{"compound": "ZnMg3Cd2O6", "space_group": "#8", "method": "PBE", "conduction-band effective mass [m0]": 0.24}
{"compound": "SnWO5", "space_group": "Pmc21", "method": "RPBE", "conduction-band effective mass [m0]": 0.47}
{"compound": "Al4GaAsSb4", "space_group": "#1", "method": "PBE", "remark": "doubtful: it relaxed to a cell whose proportions differ from the given one's by over 8%", "conduction-band effective mass [m0]": 0.07}
{"compound": "MgScGaO4", "space_group": "R3m", "method": "PBE", "conduction-band effective mass [m0]": 0.42}
{"compound": "SnSi5Ge6", "space_group": "Cm", "method": "GFN1-xTB (tight binding)", "remark": "doubtful", "conduction-band effective mass [m0]": 0.31}
{"compound": "BiSbS2Te", "space_group": "Cm", "method": "mBJ", "conduction-band effective mass [m0]": 0.20}
{"compound": "alpha-MgCl2", "system": "sheet, 2 layers", "method": "WC", "conduction-band effective mass [m0]": 0.37}
{"compound": "Cu2AlBSe4", "space_group": "I-4", "method": "PBE+D3(BJ)", "conduction-band effective mass [m0]": 0.14}
{"compound": "Al2Sc3N5", "space_group": "#71", "method": "LDA", "conduction-band effective mass [m0]": 0.30}
{"compound": "AlScB2N4", "space_group": "#6", "method": "r²SCAN", "conduction-band effective mass [m0]": 0.87}
{"compound": "NbTaNa2S6", "space_group": "#146", "method": "LAK", "conduction-band effective mass [m0]": 0.55}
{"compound": "AlLuGa2O6", "space_group": "#146", "method": "PBEsol", "conduction-band effective mass [m0]": 0.32}